Computed values

At the DFT-HSE06 level, rhombohedral Lu₂Sc₃In₂N₇ (R3m) shows a theoretical smallest direct gap of 2.334 eV. At the DFT-HSE06 level, orthorhombic BaLaAgS₂Se (Cmcm) shows a theoretical smallest direct gap of 2.683 eV. At the GFN1-xTB (tight binding) level, wurtzite SiGe (P63mc) (+2.4% biaxial strain in the (0001) plane, other dimensions held) shows a theoretical smallest direct gap of 0.656 eV. At the r²SCAN+D3(BJ)-ATM level, Rb3KI4 (Cmmm) (-3% biaxial strain in the (001) plane) shows a theoretical smallest direct gap of 4.545 eV. At the DFT (LDA) level, MgAl2SiO6 (R-3) shows a theoretical smallest direct gap of 5.887 eV. According to DD-RSH-CAM, tetragonal Cu₂InGaS₄ (I4̄) (-1.5% uniaxial strain parallel to [110]) has a theoretical smallest direct gap of 2.217 eV. At the DFT-HSE06 level, orthorhombic CsPbBr3 (Pnma) shows a theoretical smallest direct gap of 3.876 eV. According to DFT (LDA), La3LuO6 (P3m1) (+3.6% uniaxial strain along [0001]) has a theoretical smallest direct gap of 3.867 eV. At the DFT-PBEsol level, CaC2-type barium dioxide (+1.2% [001]/[110] shear strain) shows a theoretical smallest direct gap of 2.065 eV. According to DFT-HSE06, Sr2AlO3H (I4mm) (-3% biaxial strain in the (110) plane) has a theoretical smallest direct gap of 6.027 eV. At the HSE12s level, tetragonal SrYNO (P4/mmm) (in the CaYNO lattice) shows a theoretical smallest direct gap of 1.255 eV. According to SCAN0, MgIn2SnO6 (R3) (-0.5% uniaxial strain along [1-100]) has a theoretical smallest direct gap of 4.583 eV. At the evGW@r²SCAN level, orthorhombic ZrSn₂C₃ (Imm2) shows a theoretical smallest direct gap of 1.693 eV. According to DFT-HSE06, trigonal CaSn₂Se₃ (P3̄m1) has a theoretical smallest direct gap of 0.701 eV. According to LAK, monoclinic Cd₂HgSeTe₂ (Cm) (+3.38% [001]/[010] shear strain) has a theoretical smallest direct gap of 0.567 eV. At the r²SCANh level, InAl3P2As2 (Cmm2) shows a theoretical smallest direct gap of 2.125 eV. According to DFT-PBEsol, tetragonal AlB₂N₂P (I4̄m2) (-1.5% uniaxial strain parallel to [001]) has a theoretical smallest direct gap of 1.097 eV. At the DFT-HSE06 level, SrIn2O4 (P21/m) shows a theoretical smallest direct gap of 3.708 eV. As measured, SrIn2O4 (tunnel structure, Pnma) has a band gap of 3.6 eV. At the evGW0@r²SCAN level, monoclinic CaAgI₂Br (C2) shows a theoretical smallest direct gap of 4.777 eV. According to DFT-HSE06, orthorhombic B₂NAs (Pmn2₁) (in the B₂NP lattice) (remark: doubtful) has a theoretical smallest direct gap of 0.718 eV. According to r²SCAN0, Sr2SnBi2 (Cmc21) has a theoretical smallest direct gap of 1.082 eV. According to GW (G0W0@PBEsol), rhombohedral cesium strontium trifluoride (R3c) (in the CsBaF₃ lattice) has a theoretical smallest direct gap of 8.928 eV. According to DFT-r2SCAN, rhombohedral LuGaCO (R3̄m) has a theoretical smallest direct gap of 1.849 eV. At the WC level, orthorhombic Y₂ScInN₄ (Pmmm) (at 5 gigapascals) shows a theoretical smallest direct gap of 0.660 eV.